{"compound": "AuIn24As7Se24", "space_group": "P1", "method": "r2SCAN+rVV10", "rigidity modulus [GPa]": 14, "Young's modulus (Y) [GPa]": 37}
{"compound": "(011)-oriented MgPd2Sn2 surface", "space_group": "Pmmn", "method": "r2SCAN", "electron work function [eV]": 3.91}
{"compound": "Ta3AlC2 MAX phase", "system": "strontium dissolved at low concentration", "method": "r2SCAN", "solution enthalpy ΔH_sol of strontium [eV]": 3.49, "solution enthalpy ΔH_sol of Sr at the solid solubility limit [eV]": 4.01, "ΔV per Sr atom [Å³]": 12.7}
{"compound": "PuCo2B2", "space_group": "I4/mmm", "method": "PBEsol", "surface energy γ of the lowest-energy face in its most stable termination [J m⁻²]": 1.60, "work function of the most stable termination of the lowest-energy surface [eV]": 2.89}
{"compound": "KTa2Nb2O6", "space_group": "P4/mmm", "method": "r2SCAN", "rigidity modulus [GPa]": 120, "Young's modulus (Y) [GPa]": 303}
{"compound": "titanium", "space_group": "Fm-3m", "system": "treated as non-magnetic", "method": "r2SCAN", "ρ [g/cm^3]": 4.58, "E_coh [eV/atom]": 4.60, "DOS(E_F) [per eV per atom]": 1.561, "measured": "Ti (P63/mmc): density = 4.5 g/cm³ (298 K), cohesive energy = 471 kJ/mol (heat of sublimation)"}
{"compound": "Ga7Al24RuN32", "space_group": "Cm", "system": "(010) surface", "method": "r2SCAN", "specific surface energy [J m⁻²]": 2.25}
{"compound": "Sc6Ga2O", "space_group": "P21/c", "method": "r2SCAN", "ΔE_f [eV/atom]": -1.04}
{"compound": "ordered Hf0.75Zr0.25O2", "space_group": "I-42m", "method": "r2SCAN", "V/N [A^3/atom]": 11.1}
{"compound": "Hg2ZnSe3", "space_group": "Cc", "system": "(22-1) surface", "method": "r2SCAN+rVV10", "specific surface energy [J m⁻²]": 0.43}
{"compound": "diniobium carbide", "space_group": "P-3m1", "system": "selenium dissolved at low concentration", "method": "r2SCAN", "E_sol(Se_C) [eV]": 1.32, "enthalpy of solution of Se substituting for C at the solubility limit [eV]": 3.18, "Se_C defect relaxation volume ΔV_rel [Å³]": 12.4}
{"compound": "Sr3WO6", "space_group": "P21/c", "system": "no spin", "method": "r2SCANh", "calculated electronic band gap [eV]": 4.43}
{"compound": "Zn2WO4", "space_group": "C2/c", "method": "r2SCAN+U", "ΔE_f [eV/atom]": -1.71}
{"compound": "AgTaO3", "space_group": "R-3c", "system": "interstitial B", "method": "r2SCAN", "remark": "may include the filling of a band", "B binding energy (one added atom) [eV]": -1.97}
{"compound": "CdGa4Sb4S", "space_group": "Cm", "method": "the study of doping limits (r2SCAN, against HSE06's band edges)", "E_F − E_V at the p-type doping limit [eV]": -0.42, "upper limit of the Fermi level under n-type doping, measured down from the CBM [eV]": 0.04, "higher of the two doping limits, each measured into the gap from its band edge [eV]": 0.04}
{"compound": "(11-21)-oriented Hf2Ge surface", "space_group": "P-62m", "method": "r2SCAN", "specific surface energy [J m⁻²]": 1.95}